DFT results

At the PBEsol+SOC level, YAu<sub>2</sub> [I4/mmm] shows a resistivity rise at 300 K of 0.35 % per K, a resistivity at 77 K of 2.5 μΩ cm, a resistivity of 8nm wire along best of three axes at 300 K of 27 μΩ cm, a current weighted mean free path at 300 K of 14 nm, a Drude lifetime at 300 K of 18 fs and an electronic thermal conductivity by Wiedemann Franz at 300 K of 62 W/(m K).
At the r²SCAN level, ordered Ba<sub>0.5</sub>Sr<sub>0.5</sub>Si [Amm2] shows a resistivity rise at 300 K of 0.37 % per K, a resistivity at 77 K of 7.5 μΩ cm, a resistivity of 8nm wire along best of three axes at 300 K of 47 μΩ cm, a current weighted mean free path at 300 K of 10 nm, a Drude lifetime at 300 K of 23 fs and an electronic thermal conductivity by Wiedemann Franz at 300 K of 14 W/(m K).
At the r²SCAN level, Sc<sub>3</sub>SiS<sub>2</sub> [Immm] shows a resistivity rise at 300 K of 0.40 % per K, a resistivity at 77 K of 1.6 μΩ cm, a resistivity of 8nm wire along best of three axes at 300 K of 28 μΩ cm, a current weighted mean free path at 300 K of 11 nm, a Drude lifetime at 300 K of 16 fs and an electronic thermal conductivity by Wiedemann Franz at 300 K of 42 W/(m K).
According to r²SCAN, ScCd<sub>3</sub> [P6<sub>3</sub>/mmc] has a resistivity rise at 300 K of 0.35 % per K, a resistivity at 77 K of 3.6 μΩ cm, a resistivity of 8nm wire along best of three axes at 300 K of 34 μΩ cm, a current weighted mean free path at 300 K of 8.3 nm, a Drude lifetime at 300 K of 13 fs and an electronic thermal conductivity by Wiedemann Franz at 300 K of 39 W/(m K).
According to PBEsol+SOC, Heusler MgNi<sub>2</sub>Sn has a resistivity rise at 300 K of 0.35 % per K, a resistivity at 77 K of 1.6 μΩ cm, a resistivity of 8nm wire along best of three axes at 300 K of 21 μΩ cm, a current weighted mean free path at 300 K of 13 nm, a Drude lifetime at 300 K of 14 fs and an electronic thermal conductivity by Wiedemann Franz at 300 K of 87 W/(m K).
According to r²SCAN, SrGaSi [P-6m2] has a resistivity rise at 300 K of 0.34 % per K, a resistivity at 77 K of 53 μΩ cm, a resistivity of 8nm wire along best of three axes at 300 K of 170 μΩ cm, a current weighted mean free path at 300 K of 0.98 nm, a Drude lifetime at 300 K of 1.3 fs and an electronic thermal conductivity by Wiedemann Franz at 300 K of 3.4 W/(m K).
At the PBEsol+SOC level, hafnium indium carbide MAX phase shows a resistivity rise at 300 K of 0.38 % per K, a resistivity at 77 K of 1.9 μΩ cm, a resistivity of 8nm wire along best of three axes at 300 K of 19 μΩ cm, a current weighted mean free path at 300 K of 16 nm, a Drude lifetime at 300 K of 25 fs and an electronic thermal conductivity by Wiedemann Franz at 300 K of 59 W/(m K).
According to r²SCAN, ordered W<sub>0.75</sub>Mo<sub>0.25</sub> [Immm] has a resistivity rise at 300 K of 0.37 % per K, a resistivity at 77 K of 0.67 μΩ cm, a resistivity of 8nm wire along best of three axes at 300 K of 16 μΩ cm, a current weighted mean free path at 300 K of 17 nm, a Drude lifetime at 300 K of 16 fs and an electronic thermal conductivity by Wiedemann Franz at 300 K of 140 W/(m K).
At the r²SCAN level, zirconium digermanide [Cmcm] shows a resistivity rise at 300 K of 0.37 % per K, a resistivity at 77 K of 3.5 μΩ cm, a resistivity of 8nm wire along best of three axes at 300 K of 41 μΩ cm, a current weighted mean free path at 300 K of 10 nm, a Drude lifetime at 300 K of 14 fs and an electronic thermal conductivity by Wiedemann Franz at 300 K of 27 W/(m K).
According to r²SCAN, Ni<sub>3</sub>In<sub>2</sub>Sn [P6/mmm] has a resistivity rise at 300 K of 0.36 % per K, a resistivity at 77 K of 1.5 μΩ cm, a resistivity of 8nm wire along best of three axes at 300 K of 12 μΩ cm, a current weighted mean free path at 300 K of 14 nm, a Drude lifetime at 300 K of 20 fs and an electronic thermal conductivity by Wiedemann Franz at 300 K of 79 W/(m K).
At the PBEsol+SOC level, SrAu<sub>2</sub>Si<sub>2</sub> [I4/mmm] shows a resistivity rise at 300 K of 0.36 % per K, a resistivity at 77 K of 3.2 μΩ cm, a resistivity of 8nm wire along best of three axes at 300 K of 29 μΩ cm, a current weighted mean free path at 300 K of 8.8 nm, a Drude lifetime at 300 K of 9.5 fs and an electronic thermal conductivity by Wiedemann Franz at 300 K of 42 W/(m K).
At the r²SCAN level, BaAuZn2Ge [I4mm] shows a resistivity rise at 300 K of 0.34 % per K, a resistivity at 77 K of 4.9 μΩ cm, a resistivity of 8nm wire along best of three axes at 300 K of 33 μΩ cm, a current weighted mean free path at 300 K of 8.0 nm, a Drude lifetime at 300 K of 8.8 fs and an electronic thermal conductivity by Wiedemann Franz at 300 K of 31 W/(m K).
At the r²SCAN level, YbPdH<sub>3</sub> [Pm-3m] shows a resistivity rise at 300 K of 0.65 % per K, a resistivity at 77 K of 0.54 μΩ cm, a resistivity of 8nm wire along best of three axes at 300 K of 13 μΩ cm, a current weighted mean free path at 300 K of 21 nm, a Drude lifetime at 300 K of 30 fs and an electronic thermal conductivity by Wiedemann Franz at 300 K of 86 W/(m K).
At the PBEsol+SOC level, LaOsSi<sub>3</sub> [I4mm] shows a resistivity rise at 300 K of 0.38 % per K, a resistivity at 77 K of 3.9 μΩ cm, a resistivity of 8nm wire along best of three axes at 300 K of 36 μΩ cm, a current weighted mean free path at 300 K of 6.4 nm, a Drude lifetime at 300 K of 10 fs and an electronic thermal conductivity by Wiedemann Franz at 300 K of 24 W/(m K).
At the r²SCAN level, LaAu<sub>2</sub>Si<sub>2</sub> [I4/mmm] shows a resistivity rise at 300 K of 0.36 % per K, a resistivity at 77 K of 3.2 μΩ cm, a resistivity of 8nm wire along best of three axes at 300 K of 34 μΩ cm, a current weighted mean free path at 300 K of 10 nm, a Drude lifetime at 300 K of 12 fs and an electronic thermal conductivity by Wiedemann Franz at 300 K of 42 W/(m K).
At the r²SCAN level, Ba<sub>3</sub>Ga<sub>4</sub>Si<sub>2</sub> [C2/m] shows a resistivity rise at 300 K of 0.35 % per K, a resistivity at 77 K of 27 μΩ cm, a resistivity of 8nm wire along best of three axes at 300 K of 120 μΩ cm, a current weighted mean free path at 300 K of 2.6 nm, a Drude lifetime at 300 K of 6.1 fs and an electronic thermal conductivity by Wiedemann Franz at 300 K of 5.5 W/(m K).
At the r²SCAN level, titanium diphosphide [Pnma] shows a resistivity rise at 300 K of 0.42 % per K, a resistivity at 77 K of 3.7 μΩ cm, a resistivity of 8nm wire along best of three axes at 300 K of 66 μΩ cm, a current weighted mean free path at 300 K of 9.5 nm, a Drude lifetime at 300 K of 21 fs and an electronic thermal conductivity by Wiedemann Franz at 300 K of 15 W/(m K).
According to PBEsol+SOC, HfNiCuSi<sub>2</sub> [I-4m2] has a resistivity rise at 300 K of 0.38 % per K, a resistivity at 77 K of 1.7 μΩ cm, a resistivity of 8nm wire along best of three axes at 300 K of 30 μΩ cm, a current weighted mean free path at 300 K of 14 nm, a Drude lifetime at 300 K of 22 fs and an electronic thermal conductivity by Wiedemann Franz at 300 K of 62 W/(m K).
According to r²SCAN, Nb2GaC MAX phase [P63/mmc] has a resistivity rise at 300 K of 0.40 % per K, a resistivity at 77 K of 2.9 μΩ cm, a resistivity of 8nm wire along best of three axes at 300 K of 29 μΩ cm, a current weighted mean free path at 300 K of 6.0 nm, a Drude lifetime at 300 K of 9.8 fs and an electronic thermal conductivity by Wiedemann Franz at 300 K of 31 W/(m K).
According to r²SCAN, PdRhO<sub>2</sub> [R-3m] has a resistivity rise at 300 K of 0.36 % per K, a resistivity at 77 K of 2.6 μΩ cm, a resistivity of 8nm wire along best of three axes at 300 K of 16 μΩ cm, a current weighted mean free path at 300 K of 19 nm, a Drude lifetime at 300 K of 32 fs and an electronic thermal conductivity by Wiedemann Franz at 300 K of 54 W/(m K).
According to PBEsol+SOC, ordered Ta<sub>0.8</sub>Nb<sub>0.2</sub> [I4/m] has a resistivity rise at 300 K of 0.35 % per K, a resistivity at 77 K of 3.5 μΩ cm, a resistivity of 8nm wire along best of three axes at 300 K of 22 μΩ cm, a current weighted mean free path at 300 K of 2.7 nm, a Drude lifetime at 300 K of 4.4 fs and an electronic thermal conductivity by Wiedemann Franz at 300 K of 38 W/(m K).
At the r²SCAN level, CaPt<sub>5</sub> [P6/mmm] shows a resistivity rise at 300 K of 0.34 % per K, a resistivity at 77 K of 3.6 μΩ cm, a resistivity of 8nm wire along best of three axes at 300 K of 18 μΩ cm, a current weighted mean free path at 300 K of 7.4 nm, a Drude lifetime at 300 K of 11 fs and an electronic thermal conductivity by Wiedemann Franz at 300 K of 42 W/(m K).
According to PBEsol+SOC, Bi2SbTe [R-3m] has a resistivity rise at 300 K of 0.34 % per K, a resistivity at 77 K of 4.8 μΩ cm, a resistivity of 8nm wire along best of three axes at 300 K of 37 μΩ cm, a current weighted mean free path at 300 K of 5.7 nm, a Drude lifetime at 300 K of 4.8 fs and an electronic thermal conductivity by Wiedemann Franz at 300 K of 34 W/(m K).
According to r²SCAN, Ba3Al2Si2 [Immm] has a resistivity rise at 300 K of 0.36 % per K, a resistivity at 77 K of 15 μΩ cm, a resistivity of 8nm wire along best of three axes at 300 K of 53 μΩ cm, a current weighted mean free path at 300 K of 5.2 nm, a Drude lifetime at 300 K of 12 fs and an electronic thermal conductivity by Wiedemann Franz at 300 K of 8.3 W/(m K).
At the PBEsol+SOC level, platinum monoboride [P-3m1] shows a resistivity rise at 300 K of 0.38 % per K, a resistivity at 77 K of 3.3 μΩ cm, a resistivity of 8nm wire along best of three axes at 300 K of 49 μΩ cm, a current weighted mean free path at 300 K of 30 nm, a Drude lifetime at 300 K of 42 fs and an electronic thermal conductivity by Wiedemann Franz at 300 K of 42 W/(m K).
At the r²SCAN level, NiGaSn [F-43m] shows a resistivity rise at 300 K of 0.36 % per K, a resistivity at 77 K of 1.2 μΩ cm, a resistivity of 8nm wire along best of three axes at 300 K of 17 μΩ cm, a current weighted mean free path at 300 K of 15 nm, a Drude lifetime at 300 K of 13 fs and an electronic thermal conductivity by Wiedemann Franz at 300 K of 100 W/(m K).
At the r²SCAN level, Pt6CuGa [Fm-3m] shows a resistivity rise at 300 K of 0.35 % per K, a resistivity at 77 K of 7.0 μΩ cm, a resistivity of 8nm wire along best of three axes at 300 K of 45 μΩ cm, a current weighted mean free path at 300 K of 2.8 nm, a Drude lifetime at 300 K of 6.2 fs and an electronic thermal conductivity by Wiedemann Franz at 300 K of 21 W/(m K).
At the r²SCAN level, La<sub>3</sub>NiPt<sub>2</sub>In<sub>3</sub> [P-62m] shows a resistivity rise at 300 K of 0.34 % per K, a resistivity at 77 K of 16 μΩ cm, a resistivity of 8nm wire along best of three axes at 300 K of 59 μΩ cm, a current weighted mean free path at 300 K of 2.9 nm, a Drude lifetime at 300 K of 5.8 fs and an electronic thermal conductivity by Wiedemann Franz at 300 K of 9.4 W/(m K).
According to r²SCAN, HfTe4 [P4/mcc] has a resistivity rise at 300 K of 0.34 % per K, a resistivity at 77 K of 17 μΩ cm, a resistivity of 8nm wire along best of three axes at 300 K of 170 μΩ cm, a current weighted mean free path at 300 K of 12 nm, a Drude lifetime at 300 K of 21 fs and an electronic thermal conductivity by Wiedemann Franz at 300 K of 9.3 W/(m K).
At the r²SCAN level, Nb<sub>4</sub>NiP [P4/mcc] shows a resistivity rise at 300 K of 0.37 % per K, a resistivity at 77 K of 9.6 μΩ cm, a resistivity of 8nm wire along best of three axes at 300 K of 62 μΩ cm, a current weighted mean free path at 300 K of 2.5 nm, a Drude lifetime at 300 K of 7.7 fs and an electronic thermal conductivity by Wiedemann Franz at 300 K of 10 W/(m K).
According to r²SCAN, Pd<sub>3</sub>Bi<sub>2</sub>S<sub>2</sub> [I2<sub>1</sub>3] has a resistivity rise at 300 K of 0.34 % per K, a resistivity at 77 K of 8.8 μΩ cm, a resistivity of 8nm wire along best of three axes at 300 K of 73 μΩ cm, a current weighted mean free path at 300 K of 8.2 nm, a Drude lifetime at 300 K of 11 fs and an electronic thermal conductivity by Wiedemann Franz at 300 K of 18 W/(m K).
At the r²SCAN level, La<sub>3</sub>NiPd<sub>2</sub>Sn<sub>3</sub> [P-62m] shows a resistivity rise at 300 K of 0.35 % per K, a resistivity at 77 K of 8.5 μΩ cm, a resistivity of 8nm wire along best of three axes at 300 K of 36 μΩ cm, a current weighted mean free path at 300 K of 14 nm, a Drude lifetime at 300 K of 29 fs and an electronic thermal conductivity by Wiedemann Franz at 300 K of 17 W/(m K).